Relaxed structures from a DFT study of O on C's site at the Frank partial of interstitial type in C (Fd-3m)

They can include metastable forms and reference structures, such as a clean host or a free molecule. Learned potentials proposed many of the starting structures, and made any amorphous part.

The defect in the dipole's cell (C623O), relaxed in r2SCAN:
624
Lattice="13.1884 -13.3421 0.0001 13.2961 13.3421 0.0001 0 0 10.0687" pbc="T T T"
C 16.674 -8.157 0.001
C 16.702 -6.632 0.023
C 12.285 -6.46 0.007
C 18.184 -6.266 0.042
C 9.33 -6.071 0.003
C 13.763 -5.959 0.019
C 9.313 -4.505 0.027
C 13.775 -4.417 0.044
C 19.701 -4.381 0.03
C 10.794 -3.915 0.044
C 18.275 1.956 0.049
C 15.311 3.933 0.042
C 12.335 4.427 0.046
C 16.79 4.525 0.025
C 12.345 5.967 0.021
C 16.775 6.088 0.002
C 7.926 6.243 0.045
C 13.821 6.472 0.006
C 9.407 6.623 0.027
C 9.435 8.151 0.002
C 18.213 -4.712 0.05
C 15.271 -3.949 0.057
C 19.748 -2.83 0.056
C 15.296 -2.378 0.085
C 10.785 -2.345 0.076
C 7.782 -1.943 0.082
C 16.801 -1.908 0.102
C 12.294 -1.815 0.081
C 16.736 -0.26 0.133
C 12.302 -0.248 0.108
C 13.803 0.262 0.103
C 18.079 0.347 0.051
C 13.814 1.829 0.08
C 9.318 1.921 0.124
C 10.819 2.39 0.093
C 15.317 2.365 0.07
C 6.369 2.74 0.089
C 10.84 3.954 0.063
C 6.423 4.318 0.068
C 7.899 4.684 0.065
C 9.328 0.305 0.188
C 7.852 -0.165 0.293
C 5.33 -0.902 1.008
C 3.876 -0.723 1.075
C 22.226 -0.711 1.118
C 3.866 0.713 1.096
C 22.219 0.728 1.096
C 20.761 0.914 1.059
C 2.531 1.259 1.146
C 12.995 -12.577 1.164
C 15.848 -10.585 1.206
C 11.584 -10.529 1.197
C 13.006 -10.008 1.208
C 8.632 -8.697 1.225
C 13.014 -8.493 1.235
C 10.09 -8.067 1.235
C 14.475 -8.013 1.247
C 7.134 -6.303 1.244
C 7.116 -4.748 1.246
C 4.12 -3.135 1.192
C 21.955 -3.118 1.227
C 23.446 -2.755 1.209
C 5.549 -2.389 1.183
C 23.565 -1.254 1.157
C 24.909 1.277 1.161
C 20.543 2.403 1.198
C 4.155 3.113 1.224
C 21.98 3.147 1.2
C 18.989 4.763 1.248
C 18.972 6.318 1.243
C 11.632 8.017 1.249
C 16.014 8.081 1.232
C 13.091 8.501 1.234
C 17.472 8.71 1.22
C 13.097 10.016 1.207
C 14.518 10.538 1.192
C 14.488 12.073 1.155
C 13.106 12.584 1.164
C 17.394 -8.729 1.258
C 18.914 -6.86 1.305
C 10.073 -6.535 1.257
C 14.493 -6.491 1.272
C 15.977 -6.063 1.287
C 11.545 -5.962 1.271
C 20.42 -4.96 1.297
C 16.002 -4.514 1.308
C 11.541 -4.415 1.296
C 17.488 -4.113 1.32
C 8.567 -4.035 1.289
C 13.036 -3.892 1.308
C 17.56 -2.503 1.339
C 8.536 -2.418 1.33
C 19.071 -2.406 1.319
C 13.044 -2.336 1.334
C 10.037 -1.831 1.345
C 14.558 -1.835 1.346
C 16.069 1.854 1.342
C 13.07 2.35 1.336
C 17.563 2.439 1.329
C 13.076 3.905 1.31
C 8.62 4.089 1.334
C 17.538 4.052 1.288
C 14.567 4.43 1.296
C 10.108 4.508 1.316
C 5.698 4.93 1.305
C 14.562 5.976 1.27
C 10.131 6.058 1.291
C 11.614 6.495 1.274
C 16.033 6.551 1.256
C 7.202 6.838 1.305
C 8.718 8.72 1.259
C 14.558 -0.261 1.373
C 10.062 -0.234 1.409
C 11.559 0.276 1.377
C 16.057 0.262 1.392
C 11.563 1.849 1.353
C 7.085 2.093 1.42
C 8.583 2.498 1.372
C 7.121 0.433 1.664
O 19.141 -0.282 2
C 5.732 -0.068 2.157
C 20.432 0.128 2.276
C 4.635 1.046 2.344
C 13.67 -12.065 2.425
C 3.355 -2.729 2.437
C 3.249 -1.242 2.365
C 21.474 -1.042 2.382
C 1.859 -0.753 2.401
C 24.249 -0.749 2.416
C 1.853 0.756 2.408
C 24.247 0.761 2.408
C 22.859 1.252 2.382
C 22.749 2.74 2.446
C 12.432 12.072 2.426
C 13.711 -10.526 2.461
C 10.864 -10.032 2.461
C 15.154 -10.047 2.471
C 10.837 -8.527 2.488
C 15.192 -8.547 2.501
C 16.675 -8.155 2.519
C 12.287 -7.985 2.499
C 7.868 -6.738 2.503
C 16.704 -6.629 2.542
C 12.287 -6.458 2.524
C 9.33 -6.07 2.52
C 13.766 -5.956 2.536
C 9.314 -4.504 2.544
C 6.38 -4.318 2.492
C 6.322 -2.76 2.478
C 21.249 -2.524 2.48
C 4.863 2.517 2.476
C 19.783 2.786 2.495
C 19.727 4.338 2.499
C 16.793 4.525 2.544
C 21.187 5.068 2.491
C 12.346 5.967 2.538
C 16.776 6.088 2.519
C 13.822 6.472 2.524
C 9.406 6.624 2.545
C 18.239 6.755 2.502
C 13.819 7.997 2.498
C 9.435 8.152 2.521
C 18.216 8.291 2.486
C 15.268 8.541 2.485
C 10.915 8.551 2.502
C 15.24 10.044 2.456
C 10.951 10.051 2.474
C 12.393 10.534 2.461
C 18.187 -6.26 2.563
C 18.216 -4.7 2.577
C 13.78 -4.413 2.56
C 19.702 -4.359 2.59
C 10.795 -3.914 2.561
C 15.281 -3.944 2.573
C 19.757 -2.788 2.575
C 15.315 -2.371 2.596
C 10.786 -2.345 2.592
C 7.782 -1.943 2.599
C 16.844 -1.899 2.616
C 12.297 -1.814 2.597
C 12.306 -0.248 2.624
C 13.813 0.261 2.621
C 13.819 1.828 2.599
C 9.319 1.921 2.641
C 18.328 1.99 2.623
C 10.82 2.39 2.611
C 15.324 2.363 2.591
C 6.369 2.74 2.607
C 15.314 3.932 2.561
C 10.841 3.955 2.581
C 6.423 4.319 2.586
C 12.335 4.427 2.564
C 7.899 4.685 2.583
C 7.926 6.245 2.565
C 16.842 -0.271 2.678
C 9.328 0.305 2.705
C 7.852 -0.165 2.81
C 18.321 0.309 2.896
C 5.33 -0.902 3.526
C 3.875 -0.723 3.592
C 22.25 -0.706 3.639
C 3.866 0.713 3.614
C 22.252 0.735 3.623
C 20.809 0.932 3.575
C 12.997 -12.576 3.682
C 15.848 -10.584 3.724
C 11.586 -10.528 3.714
C 13.008 -10.007 3.726
C 8.637 -8.693 3.743
C 4.12 -3.134 3.709
C 21.952 -3.114 3.745
C 23.447 -2.754 3.728
C 5.549 -2.389 3.7
C 23.579 -1.254 3.677
C 2.531 1.259 3.664
C 24.912 1.278 3.68
C 20.566 2.416 3.718
C 4.156 3.113 3.741
C 21.989 3.152 3.72
C 16.014 8.081 3.749
C 17.472 8.711 3.737
C 13.097 10.016 3.725
C 14.519 10.538 3.71
C 14.489 12.074 3.673
C 13.107 12.585 3.681
C 17.394 -8.728 3.775
C 13.015 -8.491 3.752
C 10.093 -8.065 3.753
C 14.476 -8.011 3.764
C 18.914 -6.857 3.824
C 10.074 -6.534 3.775
C 14.496 -6.487 3.789
C 7.135 -6.301 3.761
C 15.981 -6.056 3.804
C 11.546 -5.961 3.788
C 20.418 -4.952 3.824
C 7.116 -4.747 3.763
C 16.008 -4.502 3.827
C 11.542 -4.414 3.813
C 17.498 -4.089 3.841
C 8.568 -4.034 3.806
C 13.037 -3.891 3.824
C 8.536 -2.418 3.847
C 13.047 -2.336 3.848
C 13.077 3.904 3.827
C 17.537 4.063 3.813
C 14.568 4.431 3.813
C 10.108 4.509 3.834
C 18.991 4.769 3.768
C 5.698 4.932 3.823
C 14.563 5.977 3.787
C 10.131 6.059 3.808
C 18.972 6.322 3.762
C 11.614 6.496 3.792
C 16.033 6.552 3.773
C 7.201 6.841 3.827
C 11.632 8.018 3.766
C 13.091 8.502 3.752
C 8.716 8.724 3.778
C 17.544 -2.484 3.874
C 19.03 -2.087 3.912
C 10.038 -1.831 3.861
C 14.564 -1.835 3.859
C 14.568 -0.263 3.882
C 10.063 -0.235 3.925
C 11.56 0.276 3.892
C 16.075 0.255 3.911
C 11.563 1.849 3.869
C 16.077 1.855 3.861
C 7.085 2.093 3.937
C 13.071 2.349 3.852
C 8.583 2.498 3.889
C 17.568 2.464 3.859
C 8.62 4.089 3.851
C 18.993 -0.359 4.24
C 7.12 0.433 4.181
C 5.731 -0.068 4.674
C 20.387 0.098 4.718
C 13.671 -12.064 4.944
C 3.248 -1.242 4.882
C 21.473 -1.037 4.883
C 1.858 -0.753 4.918
C 24.254 -0.749 4.936
C 1.853 0.756 4.926
C 24.251 0.762 4.931
C 4.635 1.046 4.861
C 22.866 1.254 4.904
C 12.435 12.072 4.946
C 13.711 -10.526 4.979
C 10.866 -10.031 4.98
C 15.155 -10.046 4.988
C 10.838 -8.527 5.006
C 15.193 -8.546 5.018
C 16.676 -8.153 5.036
C 12.288 -7.985 5.017
C 7.869 -6.738 5.02
C 12.286 -6.459 5.041
C 9.331 -6.07 5.038
C 6.38 -4.317 5.009
C 6.322 -2.76 4.996
C 3.355 -2.728 4.954
C 21.245 -2.512 4.997
C 4.863 2.518 4.994
C 22.753 2.742 4.966
C 19.787 2.783 5.01
C 19.728 4.339 5.016
C 21.188 5.068 5.009
C 16.775 6.091 5.038
C 13.821 6.473 5.04
C 18.239 6.758 5.019
C 13.819 7.997 5.015
C 9.434 8.154 5.039
C 18.216 8.292 5.004
C 15.268 8.541 5.002
C 10.915 8.551 5.02
C 15.24 10.044 4.974
C 10.951 10.051 4.992
C 12.394 10.534 4.979
C 16.705 -6.625 5.059
C 18.187 -6.254 5.079
C 13.764 -5.957 5.053
C 18.214 -4.688 5.093
C 9.314 -4.504 5.061
C 13.777 -4.416 5.077
C 19.688 -4.324 5.095
C 10.795 -3.915 5.077
C 15.273 -3.947 5.091
C 19.741 -2.736 5.108
C 15.297 -2.379 5.118
C 10.786 -2.345 5.108
C 7.782 -1.943 5.116
C 16.799 -1.911 5.146
C 12.296 -1.815 5.113
C 12.306 -0.249 5.138
C 13.814 0.261 5.135
C 13.818 1.828 5.114
C 18.323 1.982 5.131
C 10.819 2.39 5.127
C 15.323 2.362 5.108
C 6.369 2.74 5.124
C 15.313 3.933 5.078
C 10.84 3.955 5.097
C 6.423 4.319 5.103
C 12.334 4.427 5.08
C 16.791 4.531 5.063
C 7.899 4.686 5.101
C 12.345 5.967 5.055
C 7.925 6.247 5.083
C 9.406 6.626 5.062
C 16.786 -0.289 5.221
C 9.327 0.305 5.221
C 9.318 1.921 5.157
C 7.851 -0.166 5.326
C 18.254 0.192 5.366
C 5.33 -0.902 6.043
C 3.875 -0.722 6.109
C 3.866 0.713 6.131
C 22.232 0.733 6.131
C 20.778 0.917 6.07
C 12.996 -12.576 6.201
C 15.848 -10.584 6.241
C 11.586 -10.528 6.233
C 13.007 -10.007 6.244
C 4.12 -3.134 6.226
C 23.445 -2.753 6.245
C 5.549 -2.389 6.218
C 23.572 -1.253 6.192
C 22.239 -0.705 6.15
C 2.531 1.259 6.181
C 24.912 1.277 6.2
C 20.558 2.406 6.232
C 21.986 3.148 6.237
C 13.097 10.016 6.242
C 14.519 10.538 6.227
C 14.489 12.074 6.191
C 13.107 12.585 6.201
C 8.635 -8.695 6.26
C 17.394 -8.727 6.292
C 13.015 -8.492 6.27
C 10.092 -8.066 6.27
C 14.476 -8.011 6.282
C 18.913 -6.854 6.339
C 10.073 -6.535 6.292
C 14.494 -6.489 6.307
C 7.135 -6.302 6.278
C 15.979 -6.057 6.321
C 11.545 -5.962 6.305
C 20.412 -4.936 6.335
C 7.116 -4.747 6.28
C 16.003 -4.505 6.344
C 11.54 -4.416 6.33
C 8.567 -4.034 6.324
C 13.033 -3.893 6.341
C 21.95 -3.111 6.262
C 4.156 3.114 6.258
C 13.075 3.905 6.343
C 17.536 4.062 6.325
C 14.565 4.432 6.329
C 18.99 4.768 6.284
C 5.698 4.933 6.339
C 14.561 5.978 6.304
C 10.131 6.059 6.325
C 18.972 6.321 6.279
C 11.614 6.495 6.308
C 16.032 6.555 6.29
C 7.198 6.848 6.339
C 11.632 8.018 6.283
C 16.014 8.083 6.266
C 13.091 8.502 6.269
C 8.713 8.728 6.293
C 17.471 8.711 6.254
C 17.492 -4.09 6.36
C 17.527 -2.494 6.396
C 8.536 -2.418 6.364
C 13.04 -2.338 6.367
C 19.022 -2.091 6.446
C 10.037 -1.831 6.378
C 14.548 -1.839 6.379
C 14.547 -0.265 6.404
C 10.061 -0.235 6.44
C 16.04 0.247 6.434
C 11.556 0.276 6.407
C 11.561 1.849 6.385
C 16.067 1.85 6.376
C 13.067 2.35 6.368
C 17.567 2.449 6.368
C 8.583 2.497 6.406
C 8.62 4.088 6.367
C 10.108 4.509 6.35
C 7.085 2.092 6.454
C 18.982 -0.42 6.707
C 7.121 0.433 6.698
C 5.732 -0.068 7.191
C 20.368 0.077 7.217
C 3.249 -1.242 7.4
C 21.464 -1.042 7.396
C 1.859 -0.753 7.436
C 1.853 0.756 7.444
C 24.24 0.761 7.447
C 4.635 1.046 7.378
C 22.849 1.25 7.42
C 13.67 -12.065 7.461
C 13.711 -10.526 7.496
C 10.863 -10.033 7.497
C 15.154 -10.047 7.506
C 10.836 -8.529 7.523
C 15.192 -8.547 7.535
C 12.286 -7.986 7.534
C 7.868 -6.739 7.537
C 6.38 -4.317 7.526
C 6.322 -2.76 7.513
C 3.355 -2.728 7.472
C 21.241 -2.517 7.515
C 24.246 -0.749 7.453
C 4.863 2.517 7.511
C 22.747 2.738 7.483
C 19.781 2.777 7.522
C 19.726 4.335 7.531
C 21.186 5.066 7.525
C 18.238 6.757 7.536
C 13.819 7.997 7.533
C 18.216 8.292 7.521
C 15.268 8.541 7.519
C 10.914 8.551 7.536
C 15.24 10.044 7.491
C 10.95 10.051 7.508
C 12.392 10.534 7.496
C 12.43 12.072 7.463
C 16.675 -8.155 7.553
C 16.703 -6.627 7.575
C 12.285 -6.461 7.558
C 18.186 -6.257 7.595
C 9.33 -6.07 7.555
C 13.762 -5.959 7.571
C 18.211 -4.692 7.609
C 9.313 -4.505 7.578
C 13.773 -4.418 7.595
C 19.687 -4.33 7.611
C 15.268 -3.95 7.609
C 10.793 -3.916 7.595
C 19.736 -2.742 7.634
C 15.288 -2.384 7.637
C 10.784 -2.346 7.626
C 7.782 -1.943 7.634
C 12.29 -1.816 7.631
C 13.791 0.26 7.649
C 13.809 1.829 7.628
C 18.317 1.976 7.632
C 10.819 2.39 7.644
C 15.312 2.366 7.619
C 6.369 2.74 7.64
C 15.308 3.935 7.591
C 10.84 3.954 7.614
C 6.423 4.318 7.619
C 12.334 4.427 7.597
C 16.788 4.533 7.575
C 7.899 4.684 7.614
C 12.345 5.967 7.572
C 16.774 6.092 7.552
C 7.925 6.244 7.596
C 13.821 6.473 7.558
C 9.406 6.624 7.577
C 9.434 8.153 7.554
C 16.787 -1.919 7.663
C 16.766 -0.296 7.727
C 12.296 -0.248 7.654
C 9.328 0.305 7.739
C 9.318 1.921 7.674
C 7.852 -0.166 7.844
C 18.244 0.175 7.832
C 5.33 -0.902 8.56
C 3.876 -0.723 8.626
C 3.866 0.713 8.648
C 20.758 0.905 8.599
C 12.993 -12.577 8.717
C 11.583 -10.529 8.75
C 4.12 -3.134 8.743
C 5.549 -2.389 8.735
C 23.563 -1.254 8.71
C 22.223 -0.71 8.67
C 22.214 0.726 8.651
C 2.531 1.258 8.698
C 24.907 1.276 8.715
C 20.549 2.398 8.748
C 14.518 10.538 8.744
C 14.488 12.074 8.708
C 13.105 12.584 8.717
C 15.848 -10.585 8.758
C 13.006 -10.008 8.761
C 8.632 -8.698 8.777
C 17.394 -8.73 8.809
C 13.013 -8.493 8.787
C 10.09 -8.068 8.787
C 14.475 -8.013 8.799
C 10.072 -6.536 8.809
C 14.493 -6.491 8.824
C 7.134 -6.302 8.795
C 15.977 -6.06 8.838
C 11.544 -5.963 8.822
C 20.417 -4.964 8.842
C 7.116 -4.747 8.797
C 11.539 -4.416 8.848
C 8.567 -4.035 8.841
C 21.952 -3.118 8.778
C 23.444 -2.756 8.761
C 4.155 3.113 8.775
C 21.982 3.145 8.753
C 17.53 4.063 8.833
C 14.566 4.432 8.846
C 18.988 4.766 8.798
C 14.562 5.977 8.821
C 10.131 6.058 8.841
C 18.971 6.32 8.795
C 11.614 6.495 8.826
C 16.032 6.553 8.807
C 7.201 6.835 8.849
C 11.632 8.017 8.8
C 16.014 8.081 8.784
C 13.091 8.502 8.786
C 8.716 8.72 8.808
C 17.472 8.711 8.771
C 13.097 10.016 8.759
C 18.913 -6.862 8.854
C 16.001 -4.509 8.861
C 17.488 -4.099 8.875
C 13.032 -3.894 8.859
C 17.524 -2.5 8.911
C 8.536 -2.418 8.882
C 13.038 -2.339 8.885
C 10.037 -1.831 8.896
C 14.543 -1.84 8.896
C 14.527 -0.264 8.909
C 15.994 0.248 8.927
C 11.556 0.276 8.927
C 11.561 1.849 8.904
C 16.049 1.856 8.88
C 13.066 2.35 8.886
C 8.583 2.497 8.923
C 17.548 2.466 8.863
C 13.075 3.905 8.861
C 8.62 4.089 8.884
C 10.108 4.508 8.867
C 5.697 4.93 8.855
C 19.015 -2.113 8.968
C 10.061 -0.235 8.96
C 7.085 2.092 8.971
C 18.962 -0.414 9.246
C 7.121 0.433 9.216
C 5.732 -0.068 9.709
C 20.34 0.065 9.768
C 3.249 -1.242 9.916
C 21.445 -1.052 9.922
C 4.636 1.046 9.895
C 22.845 1.249 9.934
C 13.67 -12.065 9.977
C 13.71 -10.527 10.013
C 10.862 -10.034 10.014
C 15.154 -10.048 10.023
C 10.835 -8.529 10.04
C 6.38 -4.318 10.044
C 6.322 -2.76 10.03
C 3.355 -2.729 9.988
C 21.244 -2.537 10.03
C 1.858 -0.753 9.952
C 24.243 -0.75 9.968
C 1.853 0.756 9.96
C 24.238 0.76 9.962
C 4.863 2.517 10.028
C 22.744 2.738 9.999
C 19.775 2.77 10.033
C 19.72 4.33 10.046
C 21.184 5.065 10.042
C 13.819 7.997 10.05
C 18.216 8.291 10.038
C 15.268 8.541 10.036
C 15.24 10.044 10.008
C 10.951 10.051 10.025
C 12.392 10.533 10.012
C 12.429 12.072 9.979
C 15.191 -8.549 10.052
C 12.286 -7.987 10.051
C 7.867 -6.74 10.054
C 18.239 6.755 10.053
C 10.915 8.55 10.053
